DFT results

* a-InGaZnO4 (low density, 5.53 g/cc), Ga atom (bonded to 4 O at 1.80 to 1.90 Å), defect-free quenched configuration #4: HSE06 on r2SCAN geometries (remark: such values missed their lab check; a learned potential made the glass) ⁷¹Ga C_Q -16.1 MHz
* amorphous mixed oxide of indium, gallium and zinc in the atomic proportions 1:3:2, Ga atom (bonded to 6 O; 2.57 Å from the defect) at interstitial H (charge +1; as a hydroxyl; nearest metals Zn at 2.4 Å, Zn at 2.5 Å, Ga at 2.6 Å, Zn at 2.7 Å and In at 2.7 Å): LAK on r2SCAN geometries (remark: such values missed their lab check; a learned potential made the glass) ⁷¹Ga C_Q 26.6 MHz
* amorphous In-Ga-Zn oxide (In:Ga:Zn = 1:4:1), Ga atom (bonded to 4 O; 3.34 Å from the defect) at an O vacancy holding one H (charge +1; as H on metal; the missing O was bonded to 1 In and 2 Ga; nearest metals Ga at 1.9 Å, In at 2.5 Å, Ga at 2.9 Å, Ga at 2.9 Å and Ga at 3.3 Å): HSE06 on r2SCAN geometries (remark: such values missed their lab check; a learned potential made the glass) ⁷¹Ga C_Q 16.4 MHz
* amorphous mixed oxide of indium, gallium and zinc in the atomic proportions 4:2:3, Ga atom (bonded to 4 O; 3.96 Å from the defect) at interstitial H (charge -1; as a hydroxyl; nearest metals Zn at 2.3 Å, Zn at 2.3 Å, Zn at 2.5 Å, In at 2.7 Å and In at 3.1 Å): HSE06 on r2SCAN geometries (remark: such values missed their lab check; a learned potential made the glass; it may ionize in a larger cell; metals trap two of the electrons, and in HSE06 such forms are almost never as stable as charge +1) ⁷¹Ga C_Q 21.7 MHz